Computed values

| Formula | Space group | System | Functional | Mean distance to the nearest neighbour [Å] | Mean distance from the As site to its 4 nearest neighbours [Å] |
|---|---|---|---|---|---|
| Al2As3Ga | #156 | on the lattice of GaAl2P3 | PBE | 2.383 | 2.384 |